First-principles data

Calculations on the reactant complex of the gas-phase abstraction Ru(cymene)(tmm) + CH3 → Ru(cyclo[C(CH(CH3)2)CHCHC(CH2)CHCH])(tmm) + CH4 (doublet; cymene: p-cymene, tmm: trimethylenemethane) with ωB97M-V//ωB97X-D3(BJ) (remark: not checked against measurements) yield a H − H(separated reactants) at 298 K of -5.1 kJ/mol.